crystal & space group & theory & vibrational Helmholtz free energy at 50 K [meV/atom] & vibrational Helmholtz free energy at 100 K [meV/atom] & vibrational Helmholtz free energy at 200 K [meV/atom] & vibrational Helmholtz free energy at 298 K [meV/atom] & vibrational Helmholtz free energy at 600 K [meV/atom] & vibrational Helmholtz free energy at 1000 K [meV/atom] \\
\hline
monoclinic Ba2Cd(BO3)2 & C2/m, no. 12 & DFT (r2SCAN) & 80 & 77 & 65 & 46 & -47 & -223 \\
tetragonal AgCuHgGeS4 & I-4, no. 82 & DFT (r2SCAN) & 32 & 27 & 4 & -28 & -170 & -418 \\
monoclinic MnSe2O5 & C2/c, no. 15 & r2SCAN+U & 62 & 59 & 46 & 25 & -76 & -265 \\
IrSb3 & Im-3 & DFT (r2SCAN) & 27 & 23 & 2 & -30 & -171 & -418 \\
tetragonal Ni8Ir intermetallic & I4/mmm, no. 139 & DFT (r2SCAN) & 37 & 35 & 21 & -4 & -120 & -334 \\
CoAuF6 & P-1 & r2SCAN+U+rVV10 & 53 & 51 & 37 & 14 & -93 & -291 \\
hexagonal manganese nickel arsenide MnNiAs & P-62m, no. 189 & DFT (r2SCAN) & 31 & 27 & 9 & -20 & -153 & -388 \\
hexagonal Zr5Sn4 intermetallic & P63/mcm, no. 193 & DFT (r2SCAN) & 26 & 22 & 1 & -31 & -173 & -422 \\
orthorhombic SrPd intermetallic & Cmcm, no. 63 & DFT (r2SCAN) & 16 & 9 & -22 & -64 & -239 & -531 \\
orthorhombic Al3O3N & Pnma, no. 62 & DFT (r2SCAN) & 93 & 93 & 90 & 82 & 27 & -98 \\
cubic barium lutetium oxide BaLu2O4 & Fd-3m, no. 227 & DFT (r2SCAN) & 50 & 48 & 34 & 12 & -95 & -294 \\
A15 V3Si & Pm-3n & DFT (r2SCAN) & 44 & 42 & 31 & 10 & -95 & -292 \\